Crystal, Symmetry, System, Functional, Remark, Result
KPbPS4, P21/m, -, r²SCAN+rVV10, -, average partial charge on potassium by Bader partitioning 0.85 e; average partial charge on lead by Bader partitioning 1.16 e; average partial charge on phosphorus by Bader partitioning 1.62 e; average partial charge on sulfur by Bader partitioning -0.91 e
intermetallic Ni2Al9, P21/c, -, r2SCAN, -, volume 14.8 Å³ per atom
NaLi3Ru2O6, C2/m, -, HSE06, -, calculated band gap 0.94 eV
YAlSe3, Pm, -, r²SCAN+rVV10, -, mean Bader basin volume V_Bader of Y 15.2 Å³; mean Bader basin volume V_Bader of Al 6.3 Å³; mean Bader basin volume V_Bader of Se 38.9 Å³
CuSnTeO6, C2/c, -, r²SCAN+U, -, Te 5s PDOS per atom integrated over occupied states 0.7; centroid of the occupied Te 5s PDOS (E_VBM = 0) -9.65 eV; Te 5p PDOS per atom integrated over occupied states 1.2; centroid of the occupied Te 5p PDOS (E_VBM = 0) -5.42 eV; O 2p PDOS per atom integrated over occupied states 5.0; centroid of the occupied O 2p PDOS (E_VBM = 0) -2.67 eV
Ba2SmCu3O6, P4/mmm, -, r²SCAN+U, -, O 2p PDOS per atom integrated over occupied states 5.2; centroid of the occupied O 2p PDOS (E_VBM = 0) -2.62 eV
cesium rubidium plutonium chloride (CsRb2PuCl5), Immm, -, r²SCAN+U, -, main component Vzz of the EFG tensor at Cs 3.17 ×10²¹ V/m²; EFG asymmetry parameter η at the Cs site 0.70; magnitude of CQ(Cs) 0.263 MHz; Cs NQR frequency ν_NQR (highest line) 0.053 MHz; main component Vzz of the EFG tensor at Rb -3.09 ×10²¹ V/m²; EFG asymmetry parameter η at the Rb site 0.20
Mn7GeN2, P4/mmm, -, r2SCAN, -, compression modulus 108 GPa
lithium thallium fluoride (Li2TlF5), Cmcm, -, r²SCAN + SOC, -, SOC-induced valence-band spin splitting 0.00 meV; coefficient α of the SOC-induced valence-band spin splitting 0.00 eV Å; spin-orbit-induced spin splitting in the conduction band 0.00 meV; conduction-band spin-splitting constant α 0.00 eV Å
zirconium nickel phosphide (ZrNi2P2), I4/mmm, -, r2SCAN, -, mean Bader basin volume V_Bader of Zr 13.3 Å³; mean Bader basin volume V_Bader of Ni 10.6 Å³; mean Bader basin volume V_Bader of P 15.0 Å³
intermetallic Pd5CuIn2, Pbam, -, r2SCAN, -, magnitude of CQ(In) 26.7 MHz; In NQR frequency ν_NQR (highest line) 4.41 MHz
intermetallic Sr2Ir3CuSn4, P-4m2, Sn-119 Moessbauer spectrometry, r2SCAN, -, ⟨δ⟩ relative to CaSnO3 or SnO2 1.65 mm/s
C6H18B3Cl6N3Si3, R3c, -, r²SCAN+rVV10, -, CBM effective mass 1.80 m₀
Y2Co2Ge2C, C2/m, -, r2SCAN, -, G 70.2 GPa; modulus of elasticity 176 GPa; Poisson coefficient 0.25; density 6.70 g/cm3; bulk modulus B 117 GPa; A^U 0.66
potassium lanthanum actinium selenide (K3La2AcSe6), C2/m, -, r²SCAN+rVV10, -, "m*h,a 1.1 m₀; mh* along b 1.1 m₀; effective mass of holes along c* 2.9 m₀"
ordered Cr2Ga0.5Al0.5C, P-6m2, -, r2SCAN, -, C11 331 GPa; C12 67.7 GPa; C13 89.9 GPa; C33 336 GPa; C44 127 GPa
MgSbSe2Br, C2/m, -, r²SCAN+rVV10, -, magnitude of CQ(Br) 77.2 MHz; Br NQR frequency ν_NQR (highest line) 40.1 MHz
KNa2Ag2Br5, C2/m, -, r²SCAN+rVV10, -, mean Bader basin volume V_Bader of K 19.9 Å³; mean Bader basin volume V_Bader of Na 9.6 Å³; mean Bader basin volume V_Bader of Ag 21.0 Å³; mean Bader basin volume V_Bader of Br 36.5 Å³
Rb3Cd2CrCl9, C2/m, -, HSE06, -, calculated min. direct gap 2.23 eV
Y3IrGa3, C2/m, -, r2SCAN, -, average interband ε₂ between 800 and 2500 nm 32
K4SiO4, P21/c, -, r2SCAN, -, minimum silicon–oxygen bond distance d_min 1.64 angstrom; minimum potassium–oxygen bond distance d_min 2.56 angstrom
LaIr2GaP, P4/nmm, -, r2SCAN, -, compression modulus 171 GPa
Cr2O3F, Imma, -, r²SCAN+U, -, Js 0.97 T; spin polarization at EF 100 %
Zr4BiAs2P, P-6m2, -, r2SCAN, -, minimum zirconium–arsenic bond distance d_min 2.66 angstrom; minimum zirconium–phosphorus bond distance d_min 2.76 angstrom; minimum zirconium–bismuth bond distance d_min 3.02 angstrom
intermetallic K6InSn2, R-3m, -, r2SCAN, -, main component Vzz of the EFG tensor at In -17.8 ×10²¹ V/m²; EFG asymmetry parameter η at the In site 0.00; magnitude of CQ(In) 332 MHz; In NQR frequency ν_NQR (highest line) 55.3 MHz; main component Vzz of the EFG tensor at Sn 9.81 ×10²¹ V/m²; EFG asymmetry parameter η at the Sn site 0.00
VCrMn, P4mm, -, r2SCAN, -, mean Bader basin volume V_Bader of V 11.6 Å³; mean Bader basin volume V_Bader of Cr 13.4 Å³; mean Bader basin volume V_Bader of Mn 14.6 Å³
ZrPd5Al, P4/mmm, -, r2SCAN, -, real part of the dielectric function at 633 nm 25; ε2 at 633 nm 32
C14H32B2CoO18, P-1, -, r²SCAN+rVV10, -, Co 3d PDOS per atom integrated over occupied states 7.2; centroid of the occupied Co 3d PDOS (E_VBM = 0) -1.76 eV; H 1s PDOS per atom integrated over occupied states 0.4; centroid of the occupied H 1s PDOS (E_VBM = 0) -8.08 eV; B 2p PDOS per atom integrated over occupied states 1.3; centroid of the occupied B 2p PDOS (E_VBM = 0) -6.11 eV
rubidium copper mercury fluoride (Rb2CuHgF6), I4/mmm, -, r²SCAN+U, -, formation energy relative to the convex hull 0.0 meV atom⁻¹; density 5.59 g/cm3; formation energy with SOC -2.295 eV per atom
barium rhodium silicide (BaRh6Si4), P-6m2, -, r2SCAN, -, volume 15.1 Å³ per atom
intermetallic BaIn3Sn, Imm2, -, r2SCAN, "metallic, and in good metals electrons carry most of the heat", ratio of bulk to shear moduli (K/G) 3.85; longitudinal acoustic velocity 2.89 km/s; vt 1.27 km/s; average acoustic velocity 1.43 km/s; Debye temperature θD 136 K; amorphous limit of the lattice thermal conductivity 0.31 W/mK
intermetallic BaMgPt, Pnma, -, r2SCAN, -, mean Bader basin volume V_Bader of Ba 27.8 Å³; mean Bader basin volume V_Bader of Mg 9.8 Å³; mean Bader basin volume V_Bader of Pt 42.9 Å³